DFT results

Cl-covered Si(111), reaction P(SiH3)3(g) + Cl* → P(SiH3)2* + SiH3Cl(g) (exchange with a surface group; the two bonds swap partners) at a surface Si atom, 1.15 nm² cell | RPBE//r2SCAN+rVV10 (remark: not checked against measurements) | adsorption energy before reaction (negative if bound): 0.16 eV | reaction energy (from the separated reactants to the separated products): 1.26 eV | reaction energy (from the separated reactants to the adsorbed products, before desorption): 1.43 eV | desorption energy of the gaseous product: -0.16 eV
α-cristobalite SiO2(101) with 4.9 single silanols per nm², etch step (*O)3Si(CH3) + O(g) → (*O)3Si(CH2•) + OH(g) (O• taking H), 1.63 nm² cell | RPBE//r2SCAN+rVV10 (remark: not checked against measurements) | adsorption energy before reaction (negative if bound): -0.09 eV | reaction energy (from the separated reactants to the separated products): -0.14 eV
H-covered Ge(110) surface, apart from the reacting sites, reaction SnH4(g) → SnH3* + H* (dissociative adsorption) at two bonded surface atoms (bare Ge and bare Ge), 1.36 nm² cell | RPBE//r2SCAN+rVV10 (remark: not checked against measurements) | adsorption energy before reaction (negative if bound): 0.11 eV | reaction energy (from the separated reactants to the product): -1.08 eV
clean Si0.5Ge0.5(001)-(2×1) surface, pseudomorphically strained to Si (−2.0% strain), reaction SiH2Cl2(g) → SiHCl2* + H* (dissociative adsorption) at the two atoms of one dimer (bare Ge and bare Ge), 2.36 nm² cell | rev-vdW-DF2//r2SCAN+rVV10 (remark: not checked against measurements; one random arrangement of the alloy) | adsorption energy before reaction (negative if bound): -0.35 eV | reaction energy (from the separated reactants to the product): -1.31 eV
hydroxylated ZrO2 (monoclinic) (-111), 4.5 bridging OH/nm^2, reaction O-HfCl3* + H2O → O-HfCl2(OH)* + HCl (co-reactant's ligand exchange; following O-H* + HfCl4 → O-HfCl3* + HCl; the grafted Hf is bonded to two O and one OH of the surface), 1.33 nm² cell | HSE06-D3(BJ)//r2SCAN+rVV10 (remark: not checked against measurements) | adsorption energy before reaction (negative if bound): -1.36 eV | reaction energy (from the separated reactants to the separated products): 0.57 eV | reaction energy (from the separated reactants to the separated products, at the best site found): 0.16 eV